DFT results

U3Fe2Si7 [Cmmm] / DFT (r2SCAN) / volumetric mass density 8.58 g/cm³ / electronic density of states at the Fermi level N(E_F) 0.69 per eV per atom; vs experiment: density 8.6 g/cm³ (X-ray density, X-ray diffraction)
CuZnTe2 [I-42d] / DFT (PBE) / net spin moment 0.00 μB/atom
WO3 [Fd-3m] / DFT (r2SCAN) / volumetric mass density 5.73 g/cm³ / E_compound − E_competing phases 50 meV/atom / cohesive energy (E_coh) 6.39 eV atom⁻¹; vs experiment: WO3 (P21/c): density 7.16 g/cm³, cohesive energy 2439.8 kJ/mol (atomisation enthalpy at 298 K)
Ca3GeO5 [P4/nmm] / hybrid DFT (HSE06) / calculated bandgap 4.77 eV
Hf4CP [R3m] / DFT (r2SCAN) / formation energy -0.79 eV atom⁻¹
LaCo2B2C(112) slab [I4/mmm], spin-unpolarized / DFT (r2SCAN) / γ_surf 1.56 J m-2
Se-doped Al45Ga3N48 / HSE (32% exact exchange) with Kumagai-Oba charge correction / (+1/−1) charge transition level (CTL) depth 0.331 eV / optical ionisation energy 1.25 eV
AuCu3-type YIn3(110) slab / DFT (PBE) / γ_surf 0.77 J m-2
LaPd2In(11-20) slab [P63/mmc] / DFT (r2SCAN) / WF 3.49 eV
Si: silicon with 3 C and 2 N added, structure 5ef943 / PBEsol / total energy change from the initial state -3.33 eV
Cu2BrCl [I-42d] / r²SCAN+rVV10 / volumetric mass density 4.92 g/cm³ / E_compound − E_competing phases 55 meV/atom / cohesive energy (E_coh) 3.20 eV atom⁻¹
La5Sb3Br(10-11) slab [P63/mcm] / r²SCAN+rVV10 / γ_surf 0.99 J m-2